Within r²SCAN, Ti2MnPt2CuSn2 (space group P-4m2) (remark: doubtful) is found to have a lowest q = 0 optical phonon frequency ν_opt (minus sign if imaginary) of 55.51 cm⁻¹.
Within SevenNet-l3i5 (machine-learned potential), TaTiPt10 (space group C2/m) is found to have a lowest q = 0 optical phonon frequency ν_opt (minus sign if imaginary) of 51.30 cm⁻¹.
Within PET-OMAD-S (machine-learned potential), La2PdCu (space group P4/mmm) is found to have a lowest q = 0 optical phonon frequency ν_opt (minus sign if imaginary) of 45.91 cm⁻¹.
Co2Ni (space group P-3m1) was studied in GGA-PBEsol, where its lowest q = 0 optical phonon frequency ν_opt (minus sign if imaginary) equals 128.8 cm⁻¹.
Within Stillinger-Weber (force field), an isolated sheet of WMoS3Se (+2% uniaxial strain in its plane, at right angles to a shortest lattice vector, other dimensions held) is found to have a lowest q = 0 optical phonon frequency ν_opt (minus sign if imaginary) of 129.0 cm⁻¹.
Within GGA-PBEsol, rock-salt YN (space group Fm-3m) (-0.8% biaxial strain in the (110) plane) is found to have a lowest q = 0 optical phonon frequency ν_opt (minus sign if imaginary) of 183.3 cm⁻¹.
Zn2HfPbO6 (space group R3) was studied in SevenNet-0 (machine-learned potential), where its lowest q = 0 optical phonon frequency ν_opt (minus sign if imaginary) equals 65.83 cm⁻¹.
Within SevenNet-0 (machine-learned potential), BaIrGa2 (space group Cmmm) is found to have a lowest q = 0 optical phonon frequency ν_opt (minus sign if imaginary) of 23.10 cm⁻¹.
Within PET-OMat-S (machine-learned potential), Ru7Ni3 (space group P-6m2) is found to have a lowest q = 0 optical phonon frequency ν_opt (minus sign if imaginary) of 46.68 cm⁻¹.
Within GGA-PBEsol, Hf2NbGa2 (space group P4/mbm) is found to have a lowest q = 0 optical phonon frequency ν_opt (minus sign if imaginary) of 73.40 cm⁻¹.
Na2NiH4 (space group I4/mmm) was studied in r²SCAN, where its lowest q = 0 optical phonon frequency ν_opt (minus sign if imaginary) equals 169.1 cm⁻¹.
Within rVV10, CO2 (space group P42/mnm) (at 6 GPa) is found to have a lowest q = 0 optical phonon frequency ν_opt (minus sign if imaginary) of 157.2 cm⁻¹.
Zr3Ta3Ir2 (space group Pmm2) was studied in PET-MAD-S 1.6 (machine-learned potential), where its lowest q = 0 optical phonon frequency ν_opt (minus sign if imaginary) equals 75.12 cm⁻¹.
BaReF6 (space group R-3m) was studied in SevenNet-0 (machine-learned potential), where its lowest q = 0 optical phonon frequency ν_opt (minus sign if imaginary) equals -47.91 cm⁻¹.
Ca3PdGa3Sn2 (space group P-62m) was studied in PET-MAD-S 1.6 (machine-learned potential), where its lowest q = 0 optical phonon frequency ν_opt (minus sign if imaginary) equals 68.89 cm⁻¹.
V7Cu (space group I4/mmm) was studied in PET-OMat-S (machine-learned potential), where its lowest q = 0 optical phonon frequency ν_opt (minus sign if imaginary) equals 138.4 cm⁻¹.
Within HSE, TaPt6Sn (space group P4/mmm) is found to have a lowest q = 0 optical phonon frequency ν_opt (minus sign if imaginary) of 63.24 cm⁻¹.
Within PET-MAD-S 1.6 (machine-learned potential), SrRhIrGe2 (space group I-4m2) is found to have a lowest q = 0 optical phonon frequency ν_opt (minus sign if imaginary) of 117.6 cm⁻¹.
Ni2Pd4Au3In3 (space group P3m1) was studied in PET-OMat-S (machine-learned potential), where its lowest q = 0 optical phonon frequency ν_opt (minus sign if imaginary) equals 30.54 cm⁻¹.
Experiment gives Na2SO4 (orthorhombic, Fddd) a refractive index of 1.484. disodium sulfate-III was studied in GGA-PBEsol, where its lowest q = 0 optical phonon frequency ν_opt (minus sign if imaginary) equals 31.87 cm⁻¹, its average electronic part of the relative permittivity equals 2.303 and its isotropically averaged refractive index n(λ → ∞) equals 1.518.
Within r²SCAN+D3(BJ), C4H3N3 (space group Pc) (at 6 GPa) is found to have a lowest q = 0 optical phonon frequency ν_opt (minus sign if imaginary) of 86.78 cm⁻¹.
layered lithium chromite was studied in rigid-ion Morse (force field) (remark: not the ground state), where its lowest q = 0 optical phonon frequency ν_opt (minus sign if imaginary) equals 261.9 cm⁻¹.
MgTa3Fe8 (space group R3m) was studied in MACE-MPA-0 (machine-learned potential), where its lowest q = 0 optical phonon frequency ν_opt (minus sign if imaginary) equals 75.58 cm⁻¹.
Within HSE, Mg5Zr4 (space group I4/mmm) is found to have a lowest q = 0 optical phonon frequency ν_opt (minus sign if imaginary) of 121.9 cm⁻¹.
Zr2V3Cr (space group R-3m) was studied in PET-OMat-S (machine-learned potential), where its lowest q = 0 optical phonon frequency ν_opt (minus sign if imaginary) equals 154.2 cm⁻¹.
Y2SeO6 (space group I-42m) was studied in MACE-MPA-0 (machine-learned potential), where its lowest q = 0 optical phonon frequency ν_opt (minus sign if imaginary) equals 51.89 cm⁻¹.
δ-oxovanadium(V) phosphate (+1% uniaxial strain along [001]) was studied in GGA-PBEsol, where its lowest q = 0 optical phonon frequency ν_opt (minus sign if imaginary) equals 19.64 cm⁻¹, its average electronic part of the relative permittivity equals 4.090, its isotropically averaged refractive index n(λ → ∞) equals 2.022 and its double refraction (ne − no) equals 0.189.
Within SevenNet-0 (machine-learned potential), Pb2HfNbO6 (space group P4/mmm) is found to have a lowest q = 0 optical phonon frequency ν_opt (minus sign if imaginary) of -81.13 cm⁻¹.
Sc5Bi4S (space group I4/mmm) was studied in GGA-PBEsol, where its lowest q = 0 optical phonon frequency ν_opt (minus sign if imaginary) equals 32.77 cm⁻¹.
Ag2CaSnO4 (space group P2/m) was studied in SevenNet-l3i5 (machine-learned potential), where its lowest q = 0 optical phonon frequency ν_opt (minus sign if imaginary) equals 15.46 cm⁻¹.
TaCo4Si5 (space group P4/mmm) was studied in HSE, where its lowest q = 0 optical phonon frequency ν_opt (minus sign if imaginary) equals 60.52 cm⁻¹.
C14H14N4Se4 (space group P-1) was studied in rVV10, where its lowest q = 0 optical phonon frequency ν_opt (minus sign if imaginary) equals 43.08 cm⁻¹.